| Formula | System | Method | Remark | Relative Gibbs energy ΔG of the intermediate (bond uncleaved, incoming non-water group bound to the metal, 25 °C, separated reactants as zero) [kJ/mol] | ΔG(isolated reactants → transition state 2) for cleavage of the Y–O bond at 25 °C [kJ/mol] | Gibbs free energy change from the separated reactants to the product complex at 25 °C [kJ/mol] |
|---|---|---|---|---|---|---|
| the aqueous cleavage of the Y-O bond of YCl2(H2O)-OY(OH)2(H2O) (a cluster model of Y2O3) by HCl | 3 further explicit waters, etchant at 1 mol/L, its parts already together, a path on which the metal first binds the new group | LC-ωPBE-D3(BJ)/SMD//B3LYP-D4 | this method missed its lab check; includes the metal's uptake of water; the metal may hold too few waters; forms with a further bridge, which can be much lower, were left out | -148.7 | -100.1 | -112.2 |